DFT results

compound; space group; system; theory; result
TiAl7; P2/m, #10; point defect Zr_Ti, 1/4 substitution; DFT (r2SCAN); "unit-cell edge length a 4.956 angstrom; b 2.876 angstrom; c 9.237 angstrom; average of the 12 shortest interatomic distances from the doping site 2.892 angstrom; lattice volume change on a per-atom basis 1.567 %"
In2Al4AsSb5; P1, #1; point defect Sn_In (next to 1 As and 3 Sb), 1/4 substitution; DFT (r2SCAN); "unit-cell edge length a 4.394 angstrom; b 7.266 angstrom; c 11.59 angstrom; average of the 4 shortest interatomic distances from the doping site 2.843 angstrom; lattice volume change on a per-atom basis 0.785 %"
SnBi4S7; Cm; -; DFT (PBEsol); "unit-cell edge length a 13.45 angstrom; b 3.963 angstrom; c 11.63 angstrom; ρ 6.509 g/cm^3; mean nearest-neighbour distance 2.754 angstrom; conventional unit cell angle β 103.9 degrees"
MgVO3; Cmcm, #63; point defect Bi_Mg, 1/6 substitution; hybrid DFT (HSE06); "unit-cell edge length a 5.296 angstrom; b 10.30 angstrom; c 5.217 angstrom; average of the 5 shortest interatomic distances from the doping site 2.426 angstrom; lattice volume change on a per-atom basis 2.687 %"